According to PBEsol ΔSCF on HSE06 geometries, an As atom (bonded to 1 Ga at 2.48 Å, 1 In at 2.69 Å and 1 Al at 2.73 Å; 2.3 Å from the defect's centre; 0.8 Å into the In0.5Ga0.5As from the interface) at an As dangling bond (backed by one Al, one Ga and one In) with added OH (charge -1; spin moment 1 μB; 0.1 Å into the In0.5Ga0.5As from the interface) in a stack of Al2O3 on the As-terminated In0.5Ga0.5As(001) surface (remark: atoms' shifts narrowly missed their lab check; one small model of the interface; the alloy is an ordered stand-in; the passivant doesn't stay bonded at the defect; the defect has rebonded away from its first site) has an initial-state part of the defect-induced As 3d BE shift (same atom, with vs. without the defect) of -0.36 eV and a final-state contribution to the As 3d core-level shift relative to the same atom without the defect of -0.58 eV.